Within HSE06, the Cu2Pt3 (10-10) surface (space group P-3m1) (7.0 Å thin film) (remark: doubtful: it includes the strain energy of another functional's geometry) is found to have a γ_surf of 2.1 J m⁻².

the Mn2YB2 (100) surface (space group I4/mmm) (3.4 Å thin film) was studied in PET-OMat-S (machine-learned potential), where its γ_surf equals 2.0 J m⁻².

A neutral vacancy on the Mg sublattice (VMg) in ScMgS2 (space group R-3m) (28-atom host supercell) was studied in LDA, where its DOS near EF (about ±0.4 eV) equals 0.411 states/eV per atom.

the Cu2Pt3W (110) surface (space group P4/mmm) (7.8 Å thin film) was studied in MS-PBEl (remark: doubtful: it includes the strain energy of another functional's geometry), where its γ_surf equals 2.4 J m⁻².

Within r2SCAN, the Sn4Mn6LaGe2 (10-11) surface (space group P6/mmm) (8.1 Å thin film) (remark: doubtful) is found to have a work function Φ of 4.4 eV.

InFe7N2 (space group Fm-3m) was studied in r2SCAN, where its a equals 7.696 Å, its mass density equals 7.776 g/cm³, its average nearest-neighbor distance equals 2.084 Å and its average distance between N and its 6 nearest neighbours equals 1.924 Å.

Within PET-OMat-S (machine-learned potential), CaCu4Zn2 (space group I4/mmm) is found to have an enthalpy of formation of -0.1 eV atom⁻¹.

Within HSE06, the HgPd (001) surface (space group P213) (5.2 Å thin film) is found to have a work function Φ of 4.3 eV.

the Al3Au2NiZrSc2 (010) surface (space group Amm2) (12.5 Å thin film) was studied in r2SCAN, where its γ_surf equals 1.7 J m⁻².

Ge substituting for As in ScAsO3 (space group R3m) (1 in 7) was studied in PBEsol (remark: doubtful: two programs disagree under PBEsol), where its largest local spin magnetic moment μ_spin equals 0.328 Bohr magnetons.

Cu4Mg4ScCa (space group P-1) was studied in LDA, where its enthalpy of formation equals 0.0 eV atom⁻¹.

Within PBEsol, Cr substituting for Nb in β-Nb2C (space group P-31m) (1 in 18) is found to have an energy of substitution of 1.1 eV.

the In2Pd (100) surface (space group I4/mcm) (13.1 Å thin film) was studied in PBEsol, where its γ_surf equals 1.0 J m⁻².

In substituting for Ge (site 1 of 3) in RhGe4 (space group P3121) (1 in 24) was studied in r2SCAN+SOC (remark: doubtful: it includes the strain energy of another functional's geometry), where its energy of substitution equals 0.1 eV.

Within r2SCAN+SOC, Pd2Pt7Ba3 (space group C2/m) is found to have a DOS near EF (about ±0.4 eV) of 0.512 states/eV per atom.

the GaNiFe2 (110) surface (space group F-43m) (4.0 Å thin film) was studied in r2SCAN, where its γ_surf equals 1.9 J m⁻².